Simulation summary

We ran LDA (VWN) on a 2D sheet of monoclinic Se8Sn2TiZr (P2/m) (2 layers thick) and found that its DOS within ~0.2 eV of EF is 0.259 states/eV per atom.
We ran PBEsol on a (111) slab of Al3Ce (thickness ≈ 10 Å, La substituted for the outermost Ce) and found that its DOS within ~0.2 eV of EF is 0.984 states/eV per atom.
When monoclinic NbS2Te2W (Cm) is calculated with r2SCAN+rVV10, the DOS within ~0.2 eV of EF is 0.601 states/eV per atom.
When monoclinic Ta2TiW3 (P2/m) is calculated with PBEsol, the DOS within ~0.2 eV of EF is 1.001 states/eV per atom.
We ran LDA on a (110) slab of Rh (approximately 8 Å thick) and found that its DOS within ~0.2 eV of EF is 1.636 states/eV per atom.
When the (100) face of tetragonal Be2CaGe2 (P4/nmm) (12.1 Å thick layer) is calculated with LDA, the DOS within ~0.2 eV of EF is 0.220 states/eV per atom.
When a (111) slab of CaCd3 (approximately 13 Å thick) is calculated with WC (remark: doubtful), the DOS within ~0.2 eV of EF is 0.520 states/eV per atom.
When θ-CuGa2 (P4/mmm) is calculated with PW91, the DOS within ~0.2 eV of EF is 0.252 states/eV per atom and the mean Fermi velocity ⟨vF⟩ is 11.28 10⁵ m/s.
We ran PBE on a (110) slab of PdRh (approximately 8 Å thick, {100} in cubic notation, with silver replacing the outermost palladium) and found that its DOS within ~0.2 eV of EF is 1.680 states/eV per atom.
We ran PW91 on the (100) face of tetragonal PdPtSi (I-4m2) (10.2 Å thick layer) and found that its DOS within ~0.2 eV of EF is 0.375 states/eV per atom.
When the (110) face of orthorhombic MoSi4W (Cmme) (3.9 Å thick layer) is calculated with rSCAN, the DOS within ~0.2 eV of EF is 0.559 states/eV per atom.
When orthorhombic Al3TaTi2 (Pmmm) is calculated with RPBE, the DOS within ~0.2 eV of EF is 0.628 states/eV per atom.
When the (111) face of bcc Ta (4.7 Å thick layer) is calculated with PBEsol, the DOS within ~0.2 eV of EF is 0.864 states/eV per atom.
When the (101) face of θ-Al2Cu (3.8 Å thick layer) is calculated with PBE, the DOS within ~0.2 eV of EF is 0.508 states/eV per atom.
When the (110) surface of beta-LiPb (Pm-3m) (17.6 Å film) is calculated with PBE (remark: doubtful), the DOS within ~0.2 eV of EF is 0.329 states/eV per atom.
We ran PBEsol on the (10-10) face of hexagonal NZr (P6_3/mmc) (5.5 Å thick layer) and found that its DOS within ~0.2 eV of EF is 0.241 states/eV per atom.
When Pd2Au (Cmcm) is calculated with WC, the DOS within ~0.2 eV of EF is 1.243 states/eV per atom.
We ran PBE on the (001) face of orthorhombic TaW2 (Fmmm) (20.3 Å thick layer) and found that its DOS within ~0.2 eV of EF is 0.534 states/eV per atom.
We ran PBEsol on the (010) face of FeB-type SiTi (7.2 Å thick layer) and found that its DOS within ~0.2 eV of EF is 0.699 states/eV per atom.
We ran WC on BaPtSi3 (I4mm) and found that its DOS within ~0.2 eV of EF is 0.339 states/eV per atom.
We ran PBEsol on the (0001) surface of NiSi2 (P-3m1) (21.2 Å film) and found that its DOS within ~0.2 eV of EF is 0.433 states/eV per atom.
We ran PBEsol on a (001) slab of MoSi2 (thickness ≈ 8 Å, Ge substituted for the outermost Si) (remark: doubtful) and found that its DOS within ~0.2 eV of EF is 0.586 states/eV per atom.
When monoclinic GeSiSn2 (C2/m) is calculated with PBE (remark: doubtful), the DOS within ~0.2 eV of EF is 0.077 states/eV per atom.
We ran PBEsol on the (110) face of δ-H2Ti (Fm-3m) (4.6 Å thick layer) and found that its DOS within ~0.2 eV of EF is 0.569 states/eV per atom.